crystal	space group	case	theory	remark	specific surface energy [J m⁻²]
W12Te2Se11S11 (11-26) surface	P31m	-	r2SCAN+D4	may be polar	1.2
CaY3ZnGaSe8	Pmn21	(010) surface	r2SCAN+rVV10	-	0.6
La3BC2N (0 0 1) surface	Cmcm	-	PBEsol	-	1.0
Mg5Ag4Ga2 (1 0 0) surface	Pbam	-	r2SCAN	-	0.8
Li5TaO5 (0 1 0) surface	C2/m	-	r2SCAN	-	0.7
Sr2As7I	P21/m	(102) surface	r2SCAN	-	0.2
As4S3 (1 1 0) surface	Pnma	-	r2SCAN+rVV10	-	0.2
TiAl3-type HfGa3 (2 1 3) surface	-	-	r2SCAN	-	1.4
Sb8Te (2 0 -3) surface	C2/m	-	r2SCAN+rVV10	-	0.3
Ag2MgGeS4	I-4	(101) surface	r2SCAN	-	0.5
CuBeAlSiPN5	C2221	(170) surface	r2SCAN	-	2.4
Pr3Sm2Ge3 (2 1 1) surface	P4/m	-	r2SCAN	-	1.0